First-principles data

rhombohedral LaAlO₃(01-12)/cubic Ir(100) stack / r2SCAN+rVV10 (remark: an idealized interface; this method failed its lab check) / inverse interface capacitance 1/Ci (ions frozen): 2.6 m²/F / clamped-ion equivalent oxide thickness change ΔEOT: 0.9 Å
a-Mg₀.₈Si₀.₂O₀.₇₃N₀.₃₁/1L MoS₂ / r2SCAN (remark: a learned potential made the glass; this method failed its lab check) / insulator mass density ρ: 2.821 g/cc / insulator's high-frequency relative permittivity ε∞: 3.196
1L Sb₂Te₃ in contact with In(101) / r2SCAN+rVV10 / unrelaxed separation energy per unit area: 0.486 J/m² / interfacial separation d_int: 3.026 Å / contact work function: 3.915 eV / sheet-induced vacuum level shift: 0.323 eV
hexagonal WC(10-10)/orthorhombic Ba₂ZnAs₂(110) stack / r2SCAN+rVV10 / minimum interfacial distance: 2.90 Å / interface dipole potential: 3.02 eV
film of chalcopyrite CuBS₂(101) on rhombohedral Al₂O₃(01-12) / r2SCAN+rVV10 with HSE06 band edges / Ev(CuBS₂) - Ev(Al₂O₃): 3.63 eV / Ec(CuBS₂) - Ec(Al₂O₃): -1.83 eV
film of β-YSF(10-10) on tetragonal BaTiO₃(110) / r2SCAN+rVV10 with HSE06 band edges / Ev(YSF) - Ev(BaTiO₃): 1.65 eV / Ec(YSF) - Ec(BaTiO₃): 1.90 eV
amorphous Y0.8Ti0.2O1.16N0.29 on GaN / dielectric-dependent PBE0 (remark: a learned potential made the glass) / calculated energy gap of the insulator: 4.389 eV
Al substituting for Si at the Ti₅Si₃(10-11)/Si(001) interface, 1.69×10¹⁴/cm² / HSE06 (remark: another sort of site lies lower; a nearly equal site gives another shift; an idealized interface; the same calculation in r2SCAN failed its lab check) / electron Schottky barrier height: 0.66 eV / ΦBp: 0.49 eV
cubic CoSi₂(110)/orthorhombic BaTiO₃(100) stack / r2SCAN+rVV10 / minimum interfacial distance: 1.72 Å / interface dipole potential: 0.73 eV
orthorhombic Cr₃C₂(001)/orthorhombic ScAlO₃(001) stack / r2SCAN+rVV10 (remark: this method failed a lab check: work of separation) / W_sep: 2.17 J/m²
Pt(111) on OsB₂(110) (ruthenium diboride structure) / r2SCAN+rVV10 (remark: this method failed its lab check) / W_sep: 4.16 J/m² / work of adhesion Wad (at most 2γ_metal): 4.16 J/m² / contact angle θ: 11 degrees
P63/mmc Al5C3N(0001) on P-3m1 La2O3(0001) / r2SCAN+rVV10 with HSE06 band edges / Ev(Al₅C₃N) - Ev(La₂O₃): 1.82 eV / Ec(Al₅C₃N) - Ec(La₂O₃): -1.16 eV
vertical TiNBr/GaTe heterostructure of monolayers / r2SCAN+rVV10 with HSE06 band edges (remark: unreliable, as it has next to no gap) / Ec(TiNBr) - Ec(GaTe): -1.614 eV
a-HfO₂ with a crystalline Ti₃Mo metal gate, with 7 interfacial O atoms per nm² / r2SCAN (remark: a learned potential made the glass; this method failed its lab check) / effective metal work function: 3.603 eV
a-Al₂O₃ with a crystalline TaTi metal gate, with 4.5 interfacial O atoms per nm² / r2SCAN (remark: a learned potential made the glass; this method failed its lab check) / effective metal work function: 3.870 eV
crystalline HfTiC2 on amorphous HfO2 with 2 O/nm² between them / r2SCAN with HSE06 band edges (remark: a learned potential made the glass; doubtful) / Schottky barrier height for holes: 4.399 eV
a-Al₂O₃ with a crystalline Mo₃Ni metal gate, with 2 interfacial O atoms per nm² / r2SCAN (remark: a learned potential made the glass) / vacuum WF of the gate electrode with the dielectric removed: 4.727 eV / unrelaxed interfacial separation energy per unit area: 2.054 J/m²
hexagonal MoTe₂(0001)/tetragonal ScVO₄(100) stack / r2SCAN+rVV10 / W_sep: 0.34 J/m² / minimum interfacial distance: 3.18 Å / interface dipole potential: -0.26 eV
a-Al₀.₉Si₀.₁O₀.₃₄N₀.₈/4H-SiC / dielectric-dependent PBE0 (remark: a learned potential made the glass) / calculated energy gap of the insulator: 4.519 eV
orthorhombic InGaN₂(100) [wurtzite (11-20)]/tetragonal CuAlS₂(101) stack / r2SCAN+rVV10 / W_sep: 1.39 J/m² / minimum interfacial distance: 1.84 Å / interface dipole potential: -0.91 eV
largely disordered Pb3Ru on amorphous HfSiO4 with 2 O/nm² between them / r2SCAN with HSE06 band edges (remark: a learned potential made the glass; doubtful) / Schottky barrier height for holes: 4.12 eV
α-Ta(111) deposited on hexagonal Sc₂O₂S(0001) / r2SCAN+rVV10 with HSE06 band edges (remark: this method failed a lab check: a barrier's change between two metals on one substrate) / Schottky barrier height for electrons: 0.76 eV / Schottky barrier height for holes: 2.48 eV
hexagonal NbB₂(10-11)/tetragonal ThOS(001) stack / r2SCAN+rVV10 / minimum interfacial distance: 1.93 Å / interface dipole potential: -0.27 eV
film of rhombohedral RbHoO₂(10-14) on SiO₂(110) [I-42d] / r2SCAN+rVV10 with HSE06 band edges (remark: 4f levels left out) / Ev(RbHoO₂) - Ev(SiO₂): 3.70 eV / Ec(RbHoO₂) - Ec(SiO₂): 0.93 eV